Simulation summary

crystal	symmetry	case	method	result
TaHfC	P-1, No. 2	-	r²SCAN	computed electronic band gap 0.00 eV
Nb2PdSi2	Immm, No. 71	+1.5% uniaxial strain along [100]	WC	density of states within about 0.2 eV of the Fermi energy 0.336 states/eV per atom; E(ε) − E(0) 2.306 meV per atom; axial stress under uniaxial loading (tensile positive) 3.362 GPa